HSE12s predicts that HfSi2C3 (space group #156) has a computed band gap of 1.7 eV.
r2SCAN predicts that Mg3HgS4 (space group P-43m) (+3% biaxial strain in the (110) plane) (remark: without LO-TO splitting) has a highest zone-center phonon of 326 cm⁻¹.